Calculated properties

Task: estimate the rigid-ion Morse (force field) result for Sr2MgGe2O7 (space group P-421m) (+1% uniaxial strain along [001], other dimensions held).
Answer: strain energy 0.422 meV per atom and σ_uniaxial (tensile > 0) 0.861 GPa